{"formula": "Rb2VMnF6", "sg": "Fm-3m", "xc": "PBEsol+U", "highest spin magnetic moment among all atomic sites [μB]": 4.657}
{"formula": "Ca2SrWO6", "sg": "C2/m", "xc": "hybrid DFT (HSE06)", "volume [Å³ per atom]": 14.0}